Computed values

Crystal, Space group, Case, Theory, Result
monoclinic InGa₃N₂Sb₂, C2, "Sn atom occupying a Sb lattice site (SnSb), 25% Sn", hybrid DFT (HSE06), density of states within about 0.4 eV of the Fermi level 0.169 states/eV per atom
Ti3S, Cmcm, "P substituting for S, 1 in 6", r2SCAN+D3(BJ)-ATM, density of states within about 0.4 eV of the Fermi level 0.722 states/eV per atom
cubic palladium silicide (Pd₂Si), Fm3̄m, -, AM05, density of states within about 0.4 eV of the Fermi level 0.477 states/eV per atom
tetragonal intermetallic TiCoNi₂Al₄, P4/mmm, -, optB88-vdW, density of states within about 0.4 eV of the Fermi level 0.580 states/eV per atom
orthorhombic intermetallic NbCo₃Ni₃Al, Amm2, "neutral missing Co atom (VCo) (site 2 of 2), 32-atom cell, from the pure elements", MACE-MPA-0 (machine-learned potential), defect formation energy 1.39 eV
La2Ti2O7, C2/m, "(110) surface, 17.3 Å film", hybrid DFT (HSE06), ionization energy 7.14 eV
rhombohedral gold gallium sulfide (AuGaS₂), R3̄m, "As atom occupying a S lattice site (AsS), 1 in 14", DFT (r2SCAN), lattice constant a 3.618 Å; lattice constant c 21.61 Å; mean distance from the doped site to its 4 nearest neighbours 2.457 Å; change in volume per atom 1.220 %
monoclinic intermetallic YCuAl₂, C2/m, "La atom occupying an Y lattice site (LaY) (20-fold site), 1 in 9", PET-MAD-S 1.6 (machine-learned potential), substitution energy 0.08 eV
monoclinic barium molybdenum oxide (BaMoO₄), P2₁/m, "(100) facet, 13.8 Å film", HLE17, ionization energy 7.70 eV
Rh3Ga2Al2, R-3m, "(0001) surface, 6.7 Å film", WC, work function 4.58 eV
rhombohedral VTi₃C₃N, R3m, "(112̄0) facet, 4.5 Å film", DFT-PBEsol, density of states within about 0.2 eV of the Fermi level 0.467 states/eV per atom
intermetallic CoCu₂Al₄, -, "(100)-oriented slab, about 12 Å thick (on the ordered crystal's own axes), with Mg for the outermost Al", DFT (r2SCAN), density of states within about 0.2 eV of the Fermi level 0.510 states/eV per atom